Calculated properties

Calculations on a Zn atom (bonded to 4 O; 3.45 Å from the defect) at interstitial H (charge -1; as a hydroxyl; nearest metals Zn at 2.3 Å, Zn at 2.3 Å, Zn at 2.4 Å, Zn at 2.5 Å and Zn at 2.7 Å) in amorphous In-Zn oxide (In:Zn = 1:3) with HSE06 on r²SCAN geometries (remark: such values missed their lab check; a learned potential made the glass; it may ionize in a larger cell; metals trap two of the electrons, and in HSE06 such forms are almost never as stable as charge +1; includes a lasting rearrangement of the glass) yield a ⁶⁷Zn quadrupolar coupling constant C_Q of 16.2 MHz.